With HSEsol, we obtain for rhombohedral InTiSeS (space group No. 160) a density of states N(E) averaged over approximately E$_F$ ± 0.2 eV of 0.444 states/eV per atom and an average Fermi velocity of 4.911 10⁵ m/s.